First-principles data

When the reaction HfCp(NMe2)3 → C11H22HfN3* + H* (by C-H scission; HfCp(NMe2)3 = (cyclopentadienyl)tris(dimethylamido)hafnium) at a full inhibitor layer of butanal (bound by butanal → C4H7O* + ½ H2; 3.8 per nm²), less one molecule per cell, on clean Ru(0001) surface (1.57 nm² surface unit cell, gas-phase pressure of 10 Pa) is calculated with transition-state theory on optB88-vdW//r2SCAN+rVV10 (remark: not checked against measurements; assumes that the H is carried off; with estimated vibrations), the log10(r_net / s⁻¹) per site at 150 °C, competing reactions neglected is 0.5, the log10(r_net / s⁻¹) per site at 250 °C, competing reactions neglected is -0.9 and the log10(r_net / s⁻¹) per site at 350 °C, competing reactions neglected is -1.9.
We ran harmonic transition-state theory on r2SCAN+rVV10//rev-vdW-DF2 on cyclo[CH2CH2CH2CH2CH2]* + * → cyclo[CH2CH2CH2CH2CH]* + H* over Mo(111) (remark: the same calculation in rev-vdW-DF2 missed its lab check on barriers) and found that its log10(k_f/s⁻¹) at 200 °C is 9.5, its log10(k_f/s⁻¹) at 300 °C is 9.8, its log10(k_f/s⁻¹) at 400 °C is 10.1, its log10 of the reverse rate coefficient in s⁻¹ per surface site at 300 °C, for unit coverages of the reacting species is 5.3 and its log10 of the reactive sticking coefficient at 300 °C is -0.4.
When an Au atom occupying a Ge lattice site (Au_Ge) in ordered Ge0.25Si0.75 (space group P-4m2, #115) (ordered alloy) is calculated with HSE06 hybrid DFT, the minimum Au–Si interatomic distance in charge state +1 is 2.43 Å, the Δr(Au) from the lattice site, q = +1 is 0.04 Å, the minimum Au–Si interatomic distance in charge state 0 is 2.41 Å, the Δr(Au) from the lattice site, q = 0 is 0.02 Å, the minimum Au–Si interatomic distance in charge state -1 is 2.38 Å and the Δr(Au) from the lattice site, q = -1 is 0.09 Å.
When the reaction Al(acnac)* + 2 F* → Al vacancy + AlF2(acnac)(g) (acnac = 4-iminopent-2-en-2-olate) at a top Al atom (originally bonded to 5 F) on α-AlF3(01-12), five-coordinated site (1.92 nm^2 surface supercell) is calculated with ωB97M-V//r2SCAN+rVV10 (remark: not checked against measurements), the energy required for desorption of the etch product is 5.53 eV.
When the reaction AlH2(Cp)* → AlH(Cp)* + H* on Al-terminated γ-TiAl(110) is calculated with r2SCAN+rVV10//rev-vdW-DF2 (remark: this method puts whole depositions too far uphill; a bond is so stretched that an adsorbate may be little more than its pieces; the slab's lower magnetic state isn't used), the ΔE_rxn (species adsorbed separately) is -0.36 eV.
When the 4-cation-layer free-standing (0001) slab of hexagonal wurtzite ZnO (P63mc) (2×2 supercell, 2 F⁻ adsorbed on the positive surface and as many H⁺ on the negative surface per 36 Å² cell) is calculated with r2SCAN+rVV10 (remark: not checked against measurements; sensitive to the arrangement of H; the k-mesh can miss a band edge), the ionization potential (IP) on the positive-polarization side is 6.84 eV, the ionization energy of the negative polar surface is 4.97 eV, the χ (P⁺ surface) is 5.23 eV, the electron affinity of the negative polar surface is 3.36 eV and the calculated energy band gap (counting any surface states) is 1.6 eV.
We ran DFT (PBEsol) on a single Ti adatom on α-cristobalite SiO2(101) with 4.9 F per nm² (without surface reaction) (remark: the same calculation in r2SCAN+rVV10 missed its lab check; rests on an intact structure that is metastable against reacting with the surface) and found that its single-atom adsorption strength relative to the gas-phase atom (higher = more strongly bound) is 0.23 eV.
We ran LAK on r2SCAN geometries on an O atom (bonded to 2 Ga and 1 Zn; 3.13 Å from the defect) at interstitial H (charge +1; as a hydroxyl; nearest metals Ga at 2.4 Å, In at 2.5 Å, Zn at 2.8 Å, Ga at 2.9 Å and In at 3.4 Å) in amorphous oxide with a metal composition of In:Ga:Zn = 2:2:1 (remark: such values missed their lab check; a learned potential made the glass) and found that its nuclear quadrupole coupling constant C_Q of ¹⁷O is 4.99 MHz.
We ran LAK on r2SCAN geometries on a Zn atom (neighbours O at 1.96, 1.99, 2.01 and 2.04 Å; nearest metal Zn at 2.69 Å; 4.57 Å from the defect) at an O vacancy (charge +1; the missing O was bonded to 1 Ga and 2 Zn; nearest metals Zn at 1.4 Å, Ga at 1.8 Å, Zn at 3.0 Å, Zn at 3.3 Å and Ga at 3.4 Å) in non-crystalline Ga-Zn oxide of metal composition Ga:Zn = 1:2 (remark: a learned potential made the glass; this form is never the stable one in HSE06) and found that its l = 0 component of the spin population in the atom's PAW augmentation sphere is 0.005 electrons, its p-orbital spin population in the atom's PAW sphere is 0.003 electrons and its net spin of d character in the atom's projector augmented-wave sphere is 0.000 electrons.
When an O atom (of a hydroxyl; neighbours Zn at 2.02 Å (which has 4 O), Zn at 2.08 Å (4 O), Zn at 2.15 Å (4 O); H at 0.973 Å; 0.97 Å from the defect) at interstitial H (charge -1; as a hydroxyl; nearest metals Zn at 2.4 Å, Zn at 2.4 Å, Zn at 2.4 Å, Ga at 2.9 Å and Zn at 2.9 Å) in non-crystalline Ga-Zn oxide of metal composition Ga:Zn = 1:5 is calculated with r2SCAN meta-GGA (remark: not checked against measurements; a learned potential made the glass; metals trap two of the electrons, and in HSE06 such forms are almost never as stable as charge +1; without the cell's charged background, about 0.2 eV higher per unit of positive charge; with the core hole its sign may differ), the O 1s binding energy shift in the initial-state approximation, relative to the O mean in the pristine film is 1.41 eV and the initial-state ΔBE(O 1s) vs. the same atom without the defect is 1.31 eV.
When a surface Ti atom (bonded to H and 8 Si, and to Ge of the adsorbate; level with the adsorbate-free surface's top heavy atom; one of 2 alike) beside intact adsorbed GeH4 on bare C54-TiSi2(001) (coverage 0.64 per nm²) is calculated with r2SCAN+rVV10 (remark: the thin slab distorts; the surface is metastable, as it has a lower form; partly dissociated, with a bond stretched by over 18%; at best metastable, as a reacted form is lower), the r(Ti-H) is 1.87 Å, the minimum Ti–Si bond length is 2.55 Å, the maximum bond distance r_max(Ti–Si) is 3.01 Å and the surface–adsorbate Ti–Ge bond length is 2.99 Å.
When an O atom (neighbours Zn at 1.98 Å (which has 4 O), Zn at 2.09 Å (4 O), In at 2.13 Å (5 O), In at 2.14 Å (5 O)) in non-crystalline In-Zn oxide of metal composition In:Zn = 1:3 (1 eV broadening applied, energies calibrated with the experimental ZnO peak, for defect-free quenched realization 3 after reorganising to a lower-energy structure) is calculated with r2SCAN with half a core hole (remark: such values missed their lab check; a learned potential made the glass), the O K-edge absorption onset at a cross section of 0.25 Mb is 531.49 eV, the spectral centroid E_c of the oxygen K-edge absorption in the range 528 to 548 eV is 538.71 eV, the O K-edge XAS peak position (1st of 3 peaks) is 535.3 eV, the O K-edge absorption peak energy (2nd of 3 peaks) is 537.3 eV and the energy of the 3rd of 3 absorption maxima at the oxygen K edge is 542.8 eV.
When Pt(CH3)2 + CH3OH → PtH(CH3O)(CH3)2 (gas phase, oxidative addition) is calculated with r2SCAN-D4//ωB97X-D3(BJ) (remark: the same calculation in ωB97M-V missed its lab check on transition metals' reaction enthalpies), the reaction enthalpy ΔH_r (298 K) is -24.5 kJ mol⁻¹.
When a C substitutional on Dy in dysprosium(III) oxide (Dy2O3) (space group No. 206) (at the 24d position, 6 × O at ⟨d⟩ = 2.28 Å, dopant-favourable limit of the growth conditions (Δμ_C = 0 eV, Δμ_Dy = -5.59 eV, zero = pure element)) is calculated with r2SCAN with HSE06 band edges (remark: the guest's 4f shell is frozen; not checked against measurements), the defect formation energy of the +1 charge state for E_F at the valence band edge is 0.45 eV, the defect formation energy of the 0 charge state for E_F at the valence band edge is 4.85 eV, the defect formation energy of the -1 charge state for E_F at the valence band edge is 7.55 eV, the defect formation energy of the -2 charge state for E_F at the valence band edge is 12.57 eV, the defect formation energy of the -3 charge state for E_F at the valence band edge is 17.64 eV and the defect formation energy with E_F halfway between the VBM and CBM is 3.18 eV.
We ran r2SCAN-D4//ωB97X-D3(BJ) on the gas-phase dissociative ionization e⁻ + B(OMe) → B⁺ + OCH3 + 2 e⁻ (remark: not checked against measurements) and found that its 0 K thermochemical threshold energy is 14.81 eV.
We ran B2GP-PLYP-D3(BJ)//ωB97X-D3(BJ) on the EI fragmentation Ir(SiH3)(CO) + e⁻ → [CO]⁺ + Ir(SiH3) + 2e⁻ (gas phase) (remark: not checked against measurements; includes a large, rough spin-orbit shift) and found that its 0 K thermochemical threshold energy is 16.84 eV.
We ran r2SCAN with HSE06 band edges on an As atom occupying an O lattice site (As_O) in ordered PbZr0.5Ti0.5O3 (space group R3m, #160) (9b site bonded to 1 Zr, 1 Ti and 1 Pb, average bond length 2.19 Å, at the growth limit most favourable to its formation, element-referenced chemical potentials -0.07 eV (As) and -2.35 eV (O)) (remark: not checked against measurements) and found that its defect formation energy of the +4 charge state for E_F at the valence band edge is -3.79 eV, its defect formation energy of the +3 charge state for E_F at the valence band edge is -1.97 eV, its defect formation energy of the +2 charge state for E_F at the valence band edge is 0.63 eV, its defect formation energy of the +1 charge state for E_F at the valence band edge is 2.61 eV, its defect formation energy of the 0 charge state for E_F at the valence band edge is 4.83 eV and its defect formation energy of the -1 charge state for E_F at the valence band edge is 6.57 eV.
We ran HSE06 hybrid DFT on hydrogen at an interstitial site near the junction of monoclinic-phase HfO2(001) and amorphous SiO2 (amorphous SiO2 layer, 0.5 Å away from interface 2, bonded to 1 oxygen when the charge is +1 and to 2 hafnium when it is -1) (remark: one site in one model; a metastable level; the H stays a proton, with its electrons on the stack's own atoms; this method missed its lab check; includes rebonding) and found that its optical charge-transition level (-1 → 0) above E_V of m-HfO2 is 0.52 eV, its reorganization energy in the final charge state, q = -1 → 0 is 2.81 eV and its ΔQ (0/-1) is 7.7 amu^½ Å.
When the gas-phase reaction Zr(NMe2)4 → ZrH(NMe2)3 + MeN=CH2 is calculated with PBE0-D3(BJ), the modulus of the imaginary harmonic frequency of the transition structure is 132 cm^-1, the breaking C-H bond length in the transition state is 2.177 Å, the breaking Zr-N bond length in the transition state is 2.504 Å and the forming Zr-H bond length in the transition state is 1.954 Å.
When an additional F atom in a-WSi2 (single cell, highest saddle point on the lowest-barrier percolation path, Si neighbors at 1.69, 2.31 and 2.60 Å, no ZPE correction) is calculated with r2SCAN meta-GGA (remark: not checked against measurements; for H in metallic glasses such barriers are mostly above the measured ones; a learned potential made the glass), the permeation activation energy (per atom, referenced to gas-phase F2) is -0.56 eV and the diffusion energy barrier is 2.24 eV.
When a C–F defect pair (C_Si–F_i) in diamond cubic Si (minimum-energy configuration at every charge state) is calculated with HSE06 hybrid DFT, the ΔE_f (q = -1, E_F = E_VBM) at a hydrostatic volume change ΔV/V_0 = -1.5% is -174 meV, the ΔE_f (q = -1, E_F = E_VBM) at a hydrostatic volume change ΔV/V_0 = +1.5% is 166 meV, the E_f(ε) − E_f(0) for charge state q = -1 with E_F at the VBM, biaxial strain ε = -2% in the (001) plane, most favorable orientation is -388 meV, the E_f(ε) − E_f(0) for charge state q = -1 with E_F at the VBM, biaxial strain ε = +2% in the (001) plane, most favorable orientation is 108 meV, the strain-induced shift in formation energy for the lowest-energy defect orientation, uniaxial stress along [110], -1% strain, q = -1, E_F = E_VBM is -148 meV and the strain-induced shift in formation energy for the lowest-energy defect orientation, uniaxial stress along [110], +1% strain, q = -1, E_F = E_VBM is 18 meV.
When a 2-atom Sb cluster on bare α-Al2O3(0001) (unreacted with the surface) is calculated with r2SCAN+rVV10 (remark: this method missed its lab check; the heaped form may be barely stable, or a saddle; the flat form isn't level), the energy of the heaped or upright form less the flat-lying form is 0.93 eV.
We ran r2SCAN on r2SCAN+rVV10 geometries on one CH4 molecule in a-SiO2 (1 OH per 6 Si, Si36O75H6 supercell) (most favorable site in one cell, center to nearest glass atom 3.13 Å before insertion, shortest contact after insertion 2.43 Å for H–O) (remark: not checked against measurements; the glass is a bond-switching model) and found that its solution energy E_sol (gas-phase reference, negative = bound) is 0.00 eV.
We ran LC-ωPBE-D3(BJ)/SMD//B3LYP-D4 on the aqueous cleavage of the Ga-O bond of Ga(OH)2(H2O)-OSi(OH)3 (a cluster model of a silicate of Ga) by HCl (3 further explicit waters, etchant at 1 mol/L, its parts already together, a path on which the metal first binds the new group) (remark: this method missed its lab check; in ωB97M-V/SMD it lies below a neighboring minimum, so is no barrier from that side; includes the metal's uptake of water; the metal may hold too few waters; forms with a further bridge, which can be much lower, were left out) and found that its G(TS2) − G(separated reactants) for H transfer at 25 °C is -28.6 kJ mol⁻¹.